Calculated properties

Formula  Case  Method  Result
pristine copper (111) substrate  surface Cu atom (bonded to 9 Cu, and to C of the adsorbate; 0.2 Å above the adsorbate-free surface's top heavy atom; one of 2 alike) beside intact adsorbed hexafluorobutadiene, adsorbed at an areal density of 1.14/nm²  r²SCAN on r²SCAN+rVV10 geometries  ground-state partial charge on Cu from Bader analysis 0.10 e; Bader charge on core-ionised Cu, counting the hole's positive charge 0.59 e
single Cu adatom on free-standing monolayer h-BN containing a B monovacancy with its 3 edge atoms substituted by O  as adsorbed  r²SCAN+rVV10  q_Bader(Cu) 0.04 e; Hirshfeld magnetic moment of Cu 0.79 Bohr magnetons; total magnetic moment 1 Bohr magnetons; d_min(Cu–O) 2.33 Å